First-principles data

Ag2KSbSe4(100) slab [#121], slab thickness = 7.0 Å by HSE06 (remark: doubtful: the cells may differ in a second way, such as a distortion that only some of them made, so their differences needn't come from the stated change) => surface energy per unit area 0.12 J/m^2
AuRhLa3, film, in (110) orientation,, around 12 Å in thickness, indices relative to the ordered structure's axes, outermost La exchanged for Y by HSE06 => calculated band gap 0.00 eV
MnFe4Co6Ge [Imm2] by PBEsol => mean atomic volume 11.2 A^3/atom
thortveitite-type Sc2Ge2O7 [C2/m], (110) surface, 15.4 Å film by HSE06 => calculated lowest direct band-gap energy E_dir 5.941 eV
LaRu2Ga2B [P4/mmm], neutral Ga-on-B antisite, 24-atom cell, from the pure elements by r2SCAN+D3(BJ) => defect formation energy 1.84 eV
Ga3Sc5 [#12], Al incorporated on the Ga sublattice (Al_Ga) (site 2 of 2), on 1 of 12 sublattice sites by vdW-DF-C09 (remark: doubtful: it includes the strain energy of another functional's geometry) => substitution energy 0.68 eV
Sc4RhPd2Ga [R-3m], (10-10) surface, 6.7 Å film by HISS => DOS near E_F (about ±0.2 eV) 0.548 states/eV per atom
GaHf2C [#160], Ge incorporated on the Ga sublattice (Ge_Ga), on 1 of 7 sublattice sites by r²SCAN => DOS near E_F (about ±0.4 eV) 0.304 states/eV per atom